We ran r²SCAN+rVV10 on P42/nmc ZrO2(101) on Pna21 ZnGeN2(100), fit 2 and found that its ideal work of separation is 1.69 J/m2, its shortest distance across the interface is 1.79 Å and its interface dipole Δ is -0.407 eV. When LaSi2 on InGaP2(110) is calculated with DFT (r2SCAN), the specific interface energy γi is 0.110 J/m2. We ran r²SCAN+rVV10 on Im-3m Mo(110) on C2/c ZnSiO3(110) and found that its shortest distance across the interface is 2.12 Å and its interface dipole Δ is -0.783 eV. We ran r²SCAN+rVV10 on a monoclinic Nb2Se(100)/cubic ZnS(110) junction and found that its shortest distance across the interface is 2.45 Å and its interface dipole Δ is -0.758 eV. We ran DFT (r2SCAN) on Sb on amorphous ZrO2 (remark: a learned potential made the glass; this method failed a lab check: effective work function on HfO₂) and found that its effective metal work function is 4.57 eV. When P63/mmc MnAs(10-10) on F-43m ZnSe(100) is calculated with r²SCAN+rVV10 with HSE06 band edges (remark: this method failed a lab check: a barrier's change between two metals on one substrate), the electron barrier height is 1.44 eV and the hole barrier height is 0.902 eV. When orthorhombic RbO(011) on a rhombohedral Al2O3(0001) substrate is calculated with r²SCAN+rVV10 with HSE06 band edges, the band offset VBM(RbO) − VBM(Al2O3) is 2.39 eV and the band offset CBM(RbO) − CBM(Al2O3) is -2.30 eV. We ran r²SCAN+rVV10 on an orthorhombic LaRh(010)/tetragonal AlInP2(001) [zincblende (100)] junction and found that its shortest distance across the interface is 2.47 Å and its interface dipole Δ is -1.19 eV.